Crystal & Symmetry & Functional & Result & measured \\
\hline
InGeSiP & Pmn21 & DFT-r2SCAN & high-frequency dielectric constant ε$_∞$ 11.62 & - \\
rutile TiO2 & P42/mnm & r2SCANh & high-frequency dielectric constant ε$_∞$ 6.35; lowest optical phonon frequency ω$_{opt}$(Γ) 81 cm-1; highest zone-centre phonon wavenumber with the longitudinal-optical (LO) correction 829 cm-1 & electronic permittivity 7.3 (rutile, square of refractive index) \\
zinc-blende BSb & - & HSEsol & high-frequency dielectric constant ε$_∞$ 10.10; lowest optical phonon frequency ω$_{opt}$(Γ) 626 cm-1; highest zone-centre phonon wavenumber with the longitudinal-optical (LO) correction 643 cm-1 & - \\
triclinic Sc$_3$Gd$_5$O$_{12}$ & P1 & HSE06, on the structure from r2SCAN & high-frequency dielectric constant ε$_∞$ 3.82 & - \\
Al2O3 & C2/m & DFT-r2SCAN & high-frequency dielectric constant ε$_∞$ 2.35; lowest optical phonon frequency ω$_{opt}$(Γ) 100 cm-1; highest zone-centre phonon wavenumber with the longitudinal-optical (LO) correction 982 cm-1 & Al2O3 (R-3c): electronic permittivity 3.1 (single crystal, 300 K) \\
orthorhombic Ga$_2$O$_3$ & Cmc2$_1$ & DFT-r2SCAN & high-frequency dielectric constant ε$_∞$ 3.01; lowest optical phonon frequency ω$_{opt}$(Γ) 106 cm-1; highest zone-centre phonon wavenumber with the longitudinal-optical (LO) correction 950 cm-1; average polar-mode frequency ⟨ω⟩ 202 cm-1 & Ga2O3 (β, C2/m): electronic permittivity 3.57 \\
tetragonal MoTiZnO$_6$ & P-42$_1$m & r2SCANh & high-frequency dielectric constant ε$_∞$ 5.83; lowest optical phonon frequency ω$_{opt}$(Γ) -96 cm-1; highest zone-centre phonon wavenumber with the longitudinal-optical (LO) correction 908 cm-1 & - \\
rhombohedral BeZn$_3$S$_4$ & R3m & r2SCANh & high-frequency dielectric constant ε$_∞$ 5.10; lowest optical phonon frequency ω$_{opt}$(Γ) 61 cm-1; highest zone-centre phonon wavenumber with the longitudinal-optical (LO) correction 628 cm-1 & - \\